- monoclinic Na2NbWO5N (Pc, No. 7): r2SCAN, of the electrons alone, at long wavelengths refractive index n 2.328, birefringence 0.050
- cubic Na3TeF (Pm-3m, No. 221): r2SCAN, of the electrons alone, at long wavelengths refractive index n 1.922, birefringence 0.000
- orthorhombic NaCa4(BO3)3 (Ama2, No. 40): r2SCAN, of the electrons alone, at long wavelengths refractive index n 1.721, birefringence 0.043
- LuAlO3 (P63/mmc): r2SCAN, of the electrons alone, at long wavelengths refractive index n 1.895, birefringence 0.057 [measured: LuAlO3 (Pnma): refractive index 1.94 (single crystal, at 365 nm, Ce-activated)]
- orthorhombic Rb2Li3GaO4 (Ibam, No. 72): r2SCAN, of the electrons alone, at long wavelengths refractive index n 1.701, birefringence 0.001
- LiSrBr3 (R3c): r2SCAN, of the electrons alone, at long wavelengths refractive index n 1.731, birefringence 0.010
- Ruddlesden–Popper Nd2Ti2O5S2: HSE06, of the electrons alone, at long wavelengths refractive index n 2.375, birefringence 0.005
- UTi2TeO10 (C2/c): r2SCAN, of the electrons alone, at long wavelengths refractive index n 2.196, birefringence 0.179
- tetragonal LaSBr (P4/nmm, No. 129): PBE, of the electrons alone refractive index n 2.366, birefringence 0.110
- cubic Cs2RbYF6 (Fm-3m, No. 225): r2SCAN, of the electrons alone, at long wavelengths refractive index n 1.455, birefringence 0.000
- cubic CsGaO2 (Fd-3m, No. 227): r2SCAN, of the electrons alone, at long wavelengths refractive index n 1.795, birefringence 0.000
- CaGe2O5 (Pbam): r2SCAN, of the electrons alone, at long wavelengths refractive index n 1.909, birefringence 0.100
- Cs2HfF6 (Fm-3m): r2SCAN, of the electrons alone, at long wavelengths refractive index n 1.434, birefringence 0.000
- orthorhombic Ba3B2N4 (Pnna, No. 52): r2SCAN, of the electrons alone, at long wavelengths refractive index n 2.693, birefringence 0.069
- BaH2TeO2F4 (Pmn21): r2SCAN, of the electrons alone refractive index n 1.636, birefringence 0.065
- monoclinic PmTaO4 (P21/c, No. 14): r2SCAN, of the electrons alone, at long wavelengths refractive index n 2.157, birefringence 0.049
- Ba5O4(O2) (Cm): r2SCAN, of the electrons alone, at long wavelengths refractive index n 1.956, birefringence 0.051
- rhombohedral ScAlCO (R-3m, No. 166): r2SCAN, of the electrons alone, at long wavelengths refractive index n 2.798, birefringence 0.296
- monoclinic KNa2B3O6 (P21/c, No. 14): r2SCAN, of the electrons alone, at long wavelengths refractive index n 1.537, birefringence 0.106
- Ag3Ir(CN)6 (P-31m): r2SCAN, of the electrons alone, at long wavelengths refractive index n 1.798, birefringence 0.170
- α-NbO2 (I41/a, No. 88): r2SCAN, of the electrons alone, at long wavelengths refractive index n 3.119, birefringence 0.035
- trigonal MgBe2P2 (P-3m1, No. 164): r2SCAN, of the electrons alone, at long wavelengths refractive index n 2.940, birefringence 0.024
- orthorhombic KCuS (Pnma, No. 62): r2SCAN, of the electrons alone refractive index n 1.921, birefringence 0.530
- lacroixite (NaAl(PO4)F): r2SCAN, of the electrons alone, at long wavelengths refractive index n 1.570, birefringence 0.023
- orthorhombic ZnPt(CN)4 (Cccm, No. 66): r2SCAN, of the electrons alone, at long wavelengths refractive index n 1.715, birefringence 0.225
- tetragonal NaBaTeF (P4/nmm, No. 129): r2SCAN, of the electrons alone, at long wavelengths refractive index n 2.035, birefringence 0.097
- orthorhombic LiClO4 (Pnma, No. 62): r2SCAN, of the electrons alone, at long wavelengths refractive index n 1.520, birefringence 0.004
- tetragonal Na2BaSnS4 (I-42d, No. 122): r2SCAN, of the electrons alone, at long wavelengths refractive index n 2.120, birefringence 0.117
- triclinic MgCd(SeCN)4 (P-1, No. 2): r2SCAN, of the electrons alone, at long wavelengths refractive index n 1.901, birefringence 0.428
- monoclinic Be7SiN6 (Pc, No. 7): r2SCAN, of the electrons alone, at long wavelengths refractive index n 2.090, birefringence 0.078
- rhombohedral Sc2O3 (R-3c, No. 167): r2SCAN, of the electrons alone, at long wavelengths refractive index n 2.096, birefringence 0.073 [measured: Sc2O3 (Ia-3): refractive index 1.88 (at 550 nm)]
- monoclinic Cs2Y2W3O13 (C2/c, No. 15): r2SCAN, of the electrons alone, at long wavelengths refractive index n 1.713, birefringence 0.097